First-principles data

## TaTe3Se [Ama2]
GGA-PBEsol results
formation energy: -0.34 eV per atom

## lanthanum silver antimonide (LaAg3Sb2) [P-3m1]
GGA-PBEsol results
formation energy: -0.44 eV per atom

## intermetallic Ti3Co5 [P4/mmm]
PET-OMat-S (machine-learned potential) results
formation energy: -0.27 eV per atom

## trigonal BaSi2 [P-3m1]
HSE results
remark: doubtful: it includes the strain energy of another functional's geometry
formation energy: -0.37 eV per atom
experiment: BaSi2 (Pnma): formation enthalpy = -36.6 kcal/mol (298 K)